[MACE-MPA-0 (machine-learned potential)] orthorhombic TaIrPtNi (Pmmm, no. 47): Voigt–Reuss–Hill shear modulus = 142.3 GPa, Young's modulus (Voigt–Reuss–Hill average) = 368.1 GPa, ν (Hill average) = 0.294, polycrystalline longitudinal elastic wave velocity vl = 5.211 km s⁻¹, polycrystalline transverse sound velocity = 2.817 km s⁻¹, elastic Debye temperature θD = 383.7 K
[DFT (r2SCAN)] 4H-silicon carbide, pressurized to 5 GPa: Voigt–Reuss–Hill shear modulus = 208.2 GPa, Young's modulus (Voigt–Reuss–Hill average) = 487.5 GPa, C11 = 554.6 GPa, C12 = 126.5 GPa, C13 = 62.25 GPa; vs experiment: SiC (4H, P63mc) at ambient pressure: C13 = 52 GPa (300 K); SiC (hexagonal (4H, 6H), P63mc) at ambient pressure: C11 = 502 GPa (single crystal, one value given for both 4H and 6H), C12 = 95 GPa (single crystal, one value given for both 4H and 6H); SiC (mixed 4H and 6H, P63mc) at ambient pressure: Young's modulus = 440 GPa (ceramic, 1 wt% C added, 0.22 wt% O in powder, mainly 6H); SiC (phase not stated) at ambient pressure: shear modulus = 174 GPa
[PET-MAD-S 1.6 (machine-learned potential)] Ti2ZnGe (P4/mmm): Voigt–Reuss–Hill shear modulus = 55.64 GPa, Young's modulus (Voigt–Reuss–Hill average) = 145.1 GPa, C11 = 163.8 GPa, C12 = 96.52 GPa, C13 = 95.53 GPa, C33 = 210.6 GPa
[GAM] monoclinic BaCaNi (P21/m, no. 11): Voigt–Reuss–Hill shear modulus = 5.78 GPa, Young's modulus (Voigt–Reuss–Hill average) = 15.76 GPa, ν (Hill average) = 0.364, polycrystalline longitudinal elastic wave velocity vl = 2.734 km s⁻¹, polycrystalline transverse sound velocity = 1.265 km s⁻¹, elastic Debye temperature θD = 128.2 K
[PET-OMat-S (machine-learned potential)] triclinic Pt4I5Br3 (P1, no. 1): Voigt–Reuss–Hill shear modulus = 2.74 GPa, Young's modulus (Voigt–Reuss–Hill average) = 6.49 GPa, maximum zone-centre vibrational frequency of the computational cell = 222.4 cm-1, mixing energy relative to PtI2 and PtBr2 in the P21/c structure = 2.040 meV per atom, ν (Hill average) = 0.187, polycrystalline longitudinal elastic wave velocity vl = 1.083 km s⁻¹
[PET-OMAD-S (machine-learned potential)] orthorhombic HfZrSi2 (Amm2, no. 38): Voigt–Reuss–Hill shear modulus = 85.81 GPa, Young's modulus (Voigt–Reuss–Hill average) = 213.5 GPa, ν (Hill average) = 0.244, polycrystalline longitudinal elastic wave velocity vl = 5.642 km s⁻¹, polycrystalline transverse sound velocity = 3.283 km s⁻¹, elastic Debye temperature θD = 421.8 K
[PET-OMat-S (machine-learned potential)] rhombohedral In3Al2N3P2 (R3m, no. 160): Voigt–Reuss–Hill shear modulus = 36.22 GPa, Young's modulus (Voigt–Reuss–Hill average) = 96.32 GPa, C11 = 139.9 GPa, C12 = 66.70 GPa, C13 = 59.09 GPa, C33 = 207.9 GPa
[PET-OMAD-S (machine-learned potential)] cubic Y3ScO (Pm-3m, no. 221): Voigt–Reuss–Hill shear modulus = 34.72 GPa, Young's modulus (Voigt–Reuss–Hill average) = 89.01 GPa, C11 = 93.38 GPa, C12 = 55.33 GPa, C44 = 51.89 GPa, ν (Hill average) = 0.282
[MACE-MPA-0 (machine-learned potential)] monoclinic Pb3Zn2Se2Te3 (Cm, no. 8): Voigt–Reuss–Hill shear modulus = 7.27 GPa, Young's modulus (Voigt–Reuss–Hill average) = 19.06 GPa, maximum zone-centre vibrational frequency of the computational cell = 210.8 cm-1, ν (Hill average) = 0.310, polycrystalline longitudinal elastic wave velocity vl = 2.049 km s⁻¹, polycrystalline transverse sound velocity = 1.075 km s⁻¹
[SevenNet-0 (machine-learned potential)] orthorhombic C2S (Pbam, no. 55): Voigt–Reuss–Hill shear modulus = 72.45 GPa, Young's modulus (Voigt–Reuss–Hill average) = 182.6 GPa, ν (Hill average) = 0.260, polycrystalline longitudinal elastic wave velocity vl = 7.850 km s⁻¹, polycrystalline transverse sound velocity = 4.469 km s⁻¹, elastic Debye temperature θD = 659.8 K; vs experiment: Ca2SiO4 (phase not stated): Young's modulus = 140 GPa
[PET-MAD-S 1.6 (machine-learned potential)] rhombohedral SrIn2PbCl6 (R3, no. 146): Voigt–Reuss–Hill shear modulus = 3.70 GPa, Young's modulus (Voigt–Reuss–Hill average) = 10.32 GPa, C11 = 26.14 GPa, C12 = 20.17 GPa, C13 = 12.04 GPa, C33 = 15.63 GPa
[PET-OMat-S (machine-learned potential)] rhombohedral LuCoF6 (R-3, no. 148): Voigt–Reuss–Hill shear modulus = 20.44 GPa, Young's modulus (Voigt–Reuss–Hill average) = 46.18 GPa, C11 = 48.93 GPa, C12 = -10.02 GPa, C13 = 16.46 GPa, C33 = 57.04 GPa
[PET-OMAD-S (machine-learned potential)] GePtS3Se (C2/m): Voigt–Reuss–Hill shear modulus = 31.44 GPa, Young's modulus (Voigt–Reuss–Hill average) = 78.39 GPa, ν (Hill average) = 0.247, polycrystalline longitudinal elastic wave velocity vl = 3.929 km s⁻¹, polycrystalline transverse sound velocity = 2.278 km s⁻¹, elastic Debye temperature θD = 276.2 K
[PET-OMat-S+D3(BJ) (machine-learned potential)] TiSi4C5 (R3m): Voigt–Reuss–Hill shear modulus = 98.93 GPa, Young's modulus (Voigt–Reuss–Hill average) = 255.1 GPa, C11 = 419.9 GPa, C12 = 107.0 GPa, C13 = 72.94 GPa, C33 = 471.9 GPa
[PET-OMat-S (machine-learned potential)] Mg4BeCdTe6 (Cm): Voigt–Reuss–Hill shear modulus = 14.44 GPa, Young's modulus (Voigt–Reuss–Hill average) = 38.31 GPa, maximum zone-centre vibrational frequency of the computational cell = 399.7 cm-1, mixing energy relative to Be5CdTe6 and Mg5CdTe6 in the P31m structure = 15.46 meV per atom, ν (Hill average) = 0.327, polycrystalline longitudinal elastic wave velocity vl = 3.665 km s⁻¹
[PET-OMat-S (machine-learned potential)] rhombohedral Ga3AlP2Bi2 (R3m, no. 160): Voigt–Reuss–Hill shear modulus = 23.09 GPa, Young's modulus (Voigt–Reuss–Hill average) = 59.68 GPa, C11 = 75.62 GPa, C12 = 30.26 GPa, C13 = 32.32 GPa, C33 = 92.24 GPa
[DFT (LDA)] orthorhombic PbSnSSe (Pmm2, no. 25): Voigt–Reuss–Hill shear modulus = 26.82 GPa, Young's modulus (Voigt–Reuss–Hill average) = 68.68 GPa, ν (Hill average) = 0.280, polycrystalline longitudinal elastic wave velocity vl = 3.524 km s⁻¹, polycrystalline transverse sound velocity = 1.947 km s⁻¹, elastic Debye temperature θD = 219.0 K
[DFT-PBEsol] rhombohedral Ba2NCl (R-3m, no. 166): Voigt–Reuss–Hill shear modulus = 20.27 GPa, Young's modulus (Voigt–Reuss–Hill average) = 53.04 GPa, C11 = 70.47 GPa, C12 = 31.09 GPa, C13 = 32.46 GPa
[DFT (LDA)] LiYTe2 (I41/amd): Voigt–Reuss–Hill shear modulus = 26.89 GPa, Young's modulus (Voigt–Reuss–Hill average) = 67.29 GPa, C11 = 121.7 GPa, C12 = 19.95 GPa, C13 = 15.99 GPa
[DFT-PBEsol] tetragonal niobium tetratelluride (P4/mcc, no. 124): Voigt–Reuss–Hill shear modulus = 21.19 GPa, Young's modulus (Voigt–Reuss–Hill average) = 53.88 GPa, C11 = 87.69 GPa, C12 = 18.84 GPa, C13 = 15.85 GPa, C33 = 78.37 GPa
[SevenNet-0 (machine-learned potential)] tetragonal MgSc2CAs (P4/mmm, no. 123): Voigt–Reuss–Hill shear modulus = 27.02 GPa, Young's modulus (Voigt–Reuss–Hill average) = 74.06 GPa, C11 = 169.2 GPa, C12 = 52.07 GPa, C13 = 67.87 GPa, C33 = 144.8 GPa
[SevenNet-0 (machine-learned potential)] monoclinic Ta2CrMn2Co (C2/m, no. 12): Voigt–Reuss–Hill shear modulus = 39.43 GPa, Young's modulus (Voigt–Reuss–Hill average) = 110.7 GPa, maximum zone-centre vibrational frequency of the computational cell = 305.5 cm-1, mixing energy relative to Ta2CrMn3 and Ta2CrCo3 in the R-3m structure = 16.15 meV per atom, ν (Hill average) = 0.404, polycrystalline longitudinal elastic wave velocity vl = 4.471 km s⁻¹
[SevenNet-l3i5 (machine-learned potential)] Ni5Pb (Cmmm): Voigt–Reuss–Hill shear modulus = 55.91 GPa, Young's modulus (Voigt–Reuss–Hill average) = 149.8 GPa, ν (Hill average) = 0.339, polycrystalline longitudinal elastic wave velocity vl = 4.609 km s⁻¹, polycrystalline transverse sound velocity = 2.273 km s⁻¹, elastic Debye temperature θD = 324.8 K
[DFT (r2SCAN)] Sn2Cd4SeTe5 (P3m1): Voigt–Reuss–Hill shear modulus = 23.31 GPa, Young's modulus (Voigt–Reuss–Hill average) = 60.83 GPa, C11 = 82.03 GPa, C12 = 37.09 GPa, C13 = 37.52 GPa, C33 = 79.46 GPa